Computed values

PBE+D3(BJ) run on trigonal AlGa2P2As (space group No. 156), neutral point defect Al_Ga (next to 3 As and 1 P), relative to the pure elements, supercell of 24 atoms finished: formation energy E_f = -0.27 eV
PBEsol+D3(BJ) run on 4H-SnS2 (space group P63mc) finished: cell volume per atom = 21.3 Å^3/atom
GGA-PBE run on monoclinic Sb8Te3Se3 (space group No. 12) finished: formation energy from the elements = -0.13 eV per atom
DFT-LDA run on Al4PAs3 (space group Cm), (010) surface, 4.0 Å film (remark: doubtful: it includes the strain energy of another functional's geometry) finished: surface energy γ = 0.75 J/m2